r2SCAN, for one domain at 0 K gives Ta3Li4Na5S12 (I-42m, no. 121) a size of the longitudinal piezoelectric coefficient d along c of 0.0 pC/N.

r2SCAN+rVV10, for one domain at 0 K gives Rb2SbCl5 (I4mm, no. 107) a size of the longitudinal piezoelectric coefficient d along c of 0.3 pC/N.